Simulation summary

r²SCAN+rVV10 predicts that Ca2 Pt1 Sb1 in P2$_{1}$/m has a states at the Fermi level per eV per atom of its element (Ca 3d) of 0.35, a states at the Fermi level per eV per atom of its element (Pt 5d) of 0.31, a states at the Fermi level per eV per atom of its element (Sb 5s) of 0.032 and a states at the Fermi level per eV per atom of its element (Sb 5p) of 0.84. r²SCAN+U gives Co2TiO4 in Imma a mean electron mass of 1.40 electron masses. r²SCAN predicts that Ti5Sn in P-62m has a permittivity at 633 nm (ε1) of -1.8 and a permittivity at 633 nm (ε2) of 22. r²SCAN+SOC predicts that Li2 Mg1 O6 Se2 in P$\bar{3}$ has a valence spin splitting of 0.00 meV, a valence spin splitting coefficient α of 0.00 eV Å, a conduction spin splitting of 0.00 meV and a conduction spin splitting coefficient α of 0.00 eV Å. r²SCAN+U shifted to the HSE06 gap gives CuMgMn3O8 in C2/m a refractive index at long wavelengths of 2.36, an electronic permittivity of 5.59, a refractive index at 589 nm of 2.60, a birefringence at long wavelengths of 0.189, a birefringence at 589 nm of 0.350 and an onset of direct absorption at 1 per μm of 2.50 eV. r²SCAN predicts that Au1 Ir1 Zn2 in I4/mmm has a volume of 14.4 Å³ per atom. r²SCAN+SOC predicts that Al2 Ge2 O8 Sr1 in C2/c has a valence spin splitting of 0.00 meV, a valence spin splitting coefficient α of 0.00 eV Å, a conduction spin splitting of 0.00 meV and a conduction spin splitting coefficient α of 0.00 eV Å. r²SCAN predicts that Ga3 Gd1 Ni2 in P6/mmm has an electrons per atom (filled shells, Gd 5d) of 2.2, a band centre from the Fermi level (filled shells, Gd 5d) of -2.47 eV, an electrons per atom (filled shells, Gd 4f) of 7.0, a band centre from the Fermi level (filled shells, Gd 4f) of -5.09 eV, an electrons per atom (filled shells, Ni 3d) of 8.9 and a band centre from the Fermi level (filled shells, Ni 3d) of -1.87 eV.